Computed values

Task: estimate the r2SCAN result for CaHg<sub>2</sub>As<sub>2</sub> (calcium mercury arsenide) in P-3m1.
Answer: net spin moment 0.0 μB/atom

Q: What does r2SCAN give for Ba<sub>4</sub>IrO<sub>7</sub> (barium iridium oxide) in C2?
A: The net spin moment is 0.0 μB/atom.